- NiPtGeSi in Pmm2, orthorhombic, at 7.5 GPa: DFT (PBEsol) density of states within about 0.2 eV of the Fermi energy 0.237 states/eV per atom, ⟨vF⟩ 6.395 10⁵ m/s
- ScTeSe in Cm: DFT (LDA) density of states within about 0.2 eV of the Fermi energy 0.348 states/eV per atom